Simulation summary

[LAK] Al4P3Sb (Cm), +3.6% shear strain between [010] and [001]: energy relative to the unstrained structure = 4.909 meV/atom, shear stress component = 1.901 GPa
[DFT-LDA] ordered SbTe₀.₅Se₀.₅ (P3m1), biaxially strained by -1% in the (0001) plane (remark: doubtful: the gap is so narrow that the bands may be crossed or inverted): theoretical bandgap energy = 0.11 eV
[DFT (PBE)] ordered TaWSe₂.₅Te₁.₅ (P3m1): density of electronic states g(E) within roughly 0.4 eV on either side of the Fermi level = 0.412 states/eV per atom
[r2SCAN meta-GGA] N1 V1 W1 (Cm): density of electronic states g(E) within roughly 0.2 eV on either side of the Fermi level = 0.702 states/eV per atom
[PBE+D3(BJ)] zirconium ditelluride (P3̄m1), under 6 GPa: lattice parameter a = 3.714 Å, cell parameter along the c axis = 6.320 Å, density = 7.618 g/cc, mean nearest-neighbour (NN) spacing = 2.837 Å, shortest Zr nearest-neighbour distance = 2.837 Å, longest Zr bond length in the first coordination shell = 2.837 Å [measured: ZrTe2 (CdI2 type, P-3m1) at ambient pressure: a = 3.95 Å; ZrTe2 (P-3m1) at ambient pressure: density = 6.38 g/cm³]
[DFT (PBE)] Hf3Zr2N5 (R-3m), +1.5% uniaxial strain along [010]: density of electronic states g(E) within roughly 0.2 eV on either side of the Fermi level = 0.319 states/eV per atom, energy relative to the unstrained structure = 2.874 meV/atom, uniaxial tensile stress (negative in compression) = 5.389 GPa
[HSE06@PBE] Y2GeSnO7 (Cm), -0.75% biaxial strain in the (010) plane: theoretical Eg^dir = 5.105 eV
[PBE0] Cd1 Hg1 S3 Zn1 (P3m1), biaxially strained by -3.6% in the (0001) plane: theoretical Eg^dir = 1.935 eV
[DFT (PBEsol)] BiIn3O6 (R3), +2% biaxial strain in the (11-20) plane: mean atomic volume = 13.9 Å^3/atom
[PET-OMAD-S (machine-learned potential)] ordered W₀.₈₇₅Mo₀.₁₂₅ (C2/m), biaxially strained by -1.2% in the (001) plane: energy relative to the unstrained structure = 6.647 meV/atom, average of the two in-plane principal stresses (tension taken as positive) = -5.693 GPa
[r2SCAN meta-GGA] O4 Ti1 V1 (Cmmm): density of electronic states g(E) within roughly 0.2 eV on either side of the Fermi level = 0.447 states/eV per atom, DOS spin polarization near EF = 100 %, maximum local spin moment = 1.014 μB
[DFT (PBEsol)] Ga2 La1 Rh3 (P6/mmm): lattice parameter a = 5.572 Å, cell parameter along the c axis = 3.821 Å, density = 9.487 g/cc, mean nearest-neighbour (NN) spacing = 2.618 Å, shortest Ga nearest-neighbour distance = 2.498 Å, longest Ga bond length in the first coordination shell = 2.498 Å